First-principles data

bilayer of GaSe-type Ga2SeTe (Se-Ga-Ga-Te from the bottom) on SnSe2 in AbC BccB stacking, site order bottom to top, uppercase = anion, coherently strained layers / optB86b-vdW (remark: not checked against measurements; rough, as the gap is nearly or fully closed; sensitive to the choice of valence shells) / energy relative to AbC AbbA stacking: 12.31 meV per unit cell / perpendicular distance between facing atomic planes of neighbouring layers: 3.113 angstrom
bilayer of GaSe-type Ga2SSe (Se-Ga-Ga-S from the bottom) on ZrS2 midway between AbC AbbA and AbC BccB stacking, site order bottom to top, uppercase = anion, coherently strained layers / HSE06-D3(BJ) on r2SCAN+rVV10 geometries (remark: not checked against measurements; sensitive to the layer spacing, which this method didn't relax) / energy relative to AbC AbbA stacking: 30.07 meV per unit cell
bilayer of GaSe-type GaInS2 (S-In-Ga-S from the bottom) on HfSe2 midway between AbC AbbA and AbC BccB stacking, site order bottom to top, uppercase = anion, coherently strained layers / HSE06-D3(BJ) on r2SCAN+rVV10 geometries (remark: not checked against measurements; sensitive to the layer spacing, which this method didn't relax) / energy relative to AbC AbbA stacking: 31.94 meV per unit cell